Calculated properties

When the etch step (*Ge)2GeF2 + Cl2(g) → (*Ge)GeClF2 + *GeCl (Cl2 breaking the Ge-Ge back bond; once the site has reacted with 1 F2) on mono-F-terminated Ge(111), one F per top-layer Ge (1.25 nm² cell) is calculated with HSE06-D3(BJ)//r2SCAN+rVV10 (remark: r2SCAN+rVV10 missed its lab check on barriers; a lower path may exist; an adsorbed atom starts beneath the surface; other bonds change too), the Eb,rev is 2.22 eV.